Simulation summary

C4H6N2Te2Ge (space group Pmmn), at 3 GPa by r2SCAN+D3(BJ) -> distance from germanium to the furthest atom in its first coordination sphere 1.917 Å, change in cell volume -19.62 %